Calculated properties

formula & symmetry & case & method & result \\
\hline
KAgZn3O4 & Cm & under biaxial strain of +2.4% in the (010) plane & MACE-MPA-0 (machine-learned potential) & energy relative to the unstrained cell 6.625 meV/atom; mean in-plane stress, positive in tension 3.001 GPa \\
wurtzite cadmium(II) oxide & P63mc & under biaxial strain of +4.5% in the (10-10) plane, other dimensions fixed & DFT-LDA & energy relative to the unstrained cell 41.81 meV/atom; mean in-plane stress, positive in tension 8.627 GPa \\
CsRbBi2S4 & C2 & +1.2% shear strain between [100] and [010] & PET-OMat-S (machine-learned potential) & energy relative to the unstrained cell 0.093 meV/atom; shear stress 0.067 GPa \\
MgAg2SnS4 & P-42m & under biaxial strain of -1% in the (001) plane & PET-OMat-S (machine-learned potential) & energy relative to the unstrained cell 0.770 meV/atom; mean in-plane stress, positive in tension -0.507 GPa \\
MgCd7SSe7 & P3m1 & under biaxial strain of -1.5% in the (0001) plane & DFT (PBEsol) & energy relative to the unstrained cell 3.256 meV/atom; mean in-plane stress, positive in tension -1.273 GPa \\
monoclinic aluminium niobate & C2/m & +3% strain along [010], no Poisson relaxation & r2SCAN meta-GGA & energy relative to the unstrained cell 10.90 meV/atom; uniaxial stress, positive in tension 9.546 GPa \\
strontium metavanadate & C2/m & under biaxial strain of +2.4% in the (010) plane, other dimensions fixed & CHGNet 0.3.0+D3(BJ) (machine-learned potential) & energy relative to the unstrained cell 4.167 meV/atom; mean in-plane stress, positive in tension 1.857 GPa \\
diindium pentatelluride & I4/m & under biaxial strain of -3% in the (001) plane & PET-OMAD-S (machine-learned potential) & energy relative to the unstrained cell 10.83 meV/atom; mean in-plane stress, positive in tension -1.960 GPa \\
wurtzite InAs & P63mc & -0.8% uniaxial strain along [0001] & DFT (PBEsol) & energy relative to the unstrained cell 0.535 meV/atom; uniaxial stress, positive in tension -0.759 GPa \\
HgTl2PbCl4 & C2/m & under biaxial strain of -1% in the (100) plane & r²SCAN+SOC & energy relative to the unstrained cell 0.477 meV/atom; mean in-plane stress, positive in tension -0.248 GPa \\
Na2ThP2 & P-3m1 & +4.5% strain along [0001], no Poisson relaxation & r²SCAN+SOC & energy relative to the unstrained cell 8.595 meV/atom; uniaxial stress, positive in tension 2.219 GPa \\
Cs2KZrOH5 & I4mm & -1% uniaxial strain along [100] & r2SCAN meta-GGA & energy relative to the unstrained cell 0.203 meV/atom; uniaxial stress, positive in tension -0.318 GPa \\